DFT results

cubic TaC (tantalum carbide) in Fm3̄m, neutral vacancy on the Ta sublattice (VTa), reference state for the removed atom: pure Ta by PBEsol on rescaled r²SCAN geometries (remark: not checked against measurements) -> defect formation energy 4.1 eV
CuAl2 in I4/mcm, neutral Cu vacancy, removed Cu referred to the pure element by r²SCAN+rVV10 on rescaled r²SCAN geometries (remark: not checked against measurements) -> defect formation energy 1.2 eV